DFT-r2SCAN gives Ca$_{2}$Mg$_{3}$Zn$_{4}$ [#12] an E$_{form}$ of -0.14 eV atom⁻¹.
r2SCAN shifted to the HSE06 gap predicts that LiGa(SeO$_{3}$)$_{2}$ [#122] has a long-wavelength index of refraction of 1.78, a high-frequency dielectric constant of 3.18, an optical constant n at 589 nm of 1.81, a long-wavelength birefringence of 0.065, a birefringence at 589 nm of 0.069 and an Abbe coefficient of 40.
DFT-r2SCAN predicts that Pb$_{2}$CdUO$_{8}$ [#65] has an electron effective mass m* of 1.70 m0.
r2SCAN+rVV10 predicts that CaLa$_{2}$AlN [#123] has an optical dielectric constant (real part, 633 nm) of 4.7 and an imaginary part of the relative permittivity at 633 nm of 17.
DFT-r2SCAN gives Zr$_{3}$CoIr$_{2}$ZnAl$_{2}$ [#38] a volume of 16.7 Å^3/atom.
DFT-r2SCAN gives SrPtAl2Ge [I4mm] a Pt–Al nearest-neighbor distance of 2.49 angstrom, a Pt–Ge nearest-neighbor distance of 2.63 angstrom and a Sr–Ge nearest-neighbor distance of 3.19 angstrom.
DFT-r2SCAN predicts that LuTaO4 [I41/a] has a Ta–O nearest-neighbor distance of 1.88 angstrom and a Lu–O nearest-neighbor distance of 2.29 angstrom.
r2SCAN + SOC gives HgZnCr$_{2}$O$_{8}$ [#164] a r2SCAN band gap with spin-orbit coupling of 2.02 eV.
DFT-r2SCAN gives SrTcH9 [P63/mmc] a V$_{zz}$(Sr) of -1.55 ×10²¹ V/m², a η$_{Q}$(Sr) of 0.00, an unsigned quadrupole coupling constant (QCC) of Sr of 11.4 MHz, a highest-frequency Sr NQR line of 1.90 MHz, a V$_{zz}$(Tc) of 2.03 ×10²¹ V/m² and a η$_{Q}$(Tc) of 0.00.
r2SCAN+rVV10 predicts that Al$_{2}$Sn$_{2}$Se$_{5}$ [#12] has a C$_{11}$ of 35.4 GPa, a C$_{12}$ of 20.7 GPa, a C$_{13}$ of 21.7 GPa, a C$_{22}$ of 67.3 GPa, a C$_{23}$ of 16.3 GPa and a C$_{33}$ of 55.7 GPa.
r2SCAN+U+rVV10 gives MgMn$_{5}$Br$_{12}$ [#12] a volume of 26.9 Å^3/atom.
r2SCAN+U gives SrBe2MnF8 [C2/m] a magnetic moment on the manganese atom of 4.21 μB.